{"compound": "C15 HfW2", "space_group": "Fd-3m", "method": "LDA", "lowest ω_opt(Γ) (< 0 if imaginary) [1/cm]": 132.1}
{"compound": "NbP", "space_group": "P-6m2", "system": "-2.25% biaxial strain in the (10-10) plane", "method": "optB88-vdW", "lowest ω_opt(Γ) (< 0 if imaginary) [1/cm]": 341.9}